Within HSE06 + SOC, electrons as charge carriers in K3 Nb1 O8 (space group I-42m) is found to have a Seebeck coefficient at 600 K (doping 1e+18 per cm³) of -702 μV/K, a Seebeck coefficient at 600 K (doping 1e+19 per cm³) of -504 μV/K, a Seebeck coefficient at 600 K (doping 1e+20 per cm³) of -307 μV/K and a Seebeck coefficient at 600 K (doping 1e+21 per cm³) of -122 μV/K. Within HSE06 + SOC, mobile holes (h⁺) in Ag2 B1 Ga1 S4 (space group I-4) is found to have a Seebeck coefficient at 600 K (doping 1e+18 per cm³) of 732 μV/K, a Seebeck coefficient at 600 K (doping 1e+19 per cm³) of 534 μV/K, a Seebeck coefficient at 600 K (doping 1e+20 per cm³) of 339 μV/K and a Seebeck coefficient at 600 K (doping 1e+21 per cm³) of 168 μV/K. Within HSE06 + SOC, mobile holes (h⁺) in rhombohedral YOF (space group R-3m) is found to have a Seebeck coefficient at 600 K (doping 1e+18 per cm³) of 782 μV/K, a Seebeck coefficient at 600 K (doping 1e+19 per cm³) of 584 μV/K, a Seebeck coefficient at 600 K (doping 1e+20 per cm³) of 386 μV/K and a Seebeck coefficient at 600 K (doping 1e+21 per cm³) of 189 μV/K. Within r2SCAN + SOC, electrons as charge carriers in C$_4$H$_{10}$CaN$_2$O$_{10}$ (space group C2/c) (remark: The electrons are so heavy that they may hop rather than move in bands, which the calculation assumes) is found to have a Seebeck coefficient at 600 K (doping 1e+18 per cm³) of -755 μV/K, a Seebeck coefficient at 600 K (doping 1e+19 per cm³) of -557 μV/K, a Seebeck coefficient at 600 K (doping 1e+20 per cm³) of -358 μV/K and a Seebeck coefficient at 600 K (doping 1e+21 per cm³) of -158 μV/K. Within HSE06 + SOC, mobile holes (h⁺) in Ba3 In4 O9 (space group R32) is found to have a Seebeck coefficient at 600 K (doping 1e+18 per cm³) of 807 μV/K, a Seebeck coefficient at 600 K (doping 1e+19 per cm³) of 608 μV/K, a Seebeck coefficient at 600 K (doping 1e+20 per cm³) of 410 μV/K and a Seebeck coefficient at 600 K (doping 1e+21 per cm³) of 209 μV/K. Electrons as charge carriers in Ba2 I2 O1 (space group Ibam) was studied in r2SCAN + SOC, where its Seebeck coefficient at 600 K (doping 1e+18 per cm³) equals -506 μV/K, its Seebeck coefficient at 600 K (doping 1e+19 per cm³) equals -310 μV/K and its Seebeck coefficient at 600 K (doping 1e+20 per cm³) equals -132 μV/K. Within HSE06 + SOC, electrons as charge carriers in alpha-Hf$_2$O(PO$_4$)$_2$ is found to have a Seebeck coefficient at 600 K (doping 1e+18 per cm³) of -691 μV/K, a Seebeck coefficient at 600 K (doping 1e+19 per cm³) of -493 μV/K, a Seebeck coefficient at 600 K (doping 1e+20 per cm³) of -294 μV/K and a Seebeck coefficient at 600 K (doping 1e+21 per cm³) of -99 μV/K. Mobile holes (h⁺) in Hf2 Ru3 Sb2 (space group R3m) was studied in HSE06 + SOC, where its Seebeck coefficient at 600 K (doping 1e+18 per cm³) equals 555 μV/K, its Seebeck coefficient at 600 K (doping 1e+19 per cm³) equals 359 μV/K, its Seebeck coefficient at 600 K (doping 1e+20 per cm³) equals 178 μV/K and its Seebeck coefficient at 600 K (doping 1e+21 per cm³) equals 57 μV/K.